DFT results

| Crystal | Symmetry | Case | Functional | Result |
|---|---|---|---|---|
| ordered Ga$_{0.25}$Al$_{0.75}$Sb | P$\bar{4}$3m | - | DFT-LDA | electron effective mass 0.11 mₑ |
| Sc5YGaN7 | R3m | - | PET-OMat-S (machine-learned potential) | formation energy from the elements -1.63 eV per atom |
| WNb$_{3}$S$_{7}$Te | Pm | at a pressure of 3 GPa | rev-vdW-DF2 | atomic volume 19.0 Å^3/atom |
| Cs4CrGeBr12 | R-3m | +3% uniaxial strain along [0001] | CHGNet 0.3.0 (machine-learned potential) | atomic volume 36.8 Å^3/atom |